{"compound": "tetragonal In1 Pt4 Sr2 Zn3", "space_group": "P-4m2, #115", "system": "neutral Sr-on-Pt antisite defect (site 1 of 3), supercell of 30 atoms", "method": "r2SCAN", "mean radial displacement of the defect's first coordination shell (positive outward) [Å]": 0.268, "greatest distance moved by any host atom [Å]": 0.268}